Ga$_{2}$In$_{2}$N$_{3}$As (11$\bar{2}$0) in R3m, d$_{slab}$ = 7.1 Å
functional: rev-vdW-DF2
remark: doubtful: it includes the strain energy of another functional's geometry
E$_{surf}$: 0.88 J/m2

Ir$_{3}$ZrMg$_{2}$ (010) in Cmmm, d$_{slab}$ = 6.7 Å
functional: BEEF-vdW
E$_{surf}$: 2.12 J/m2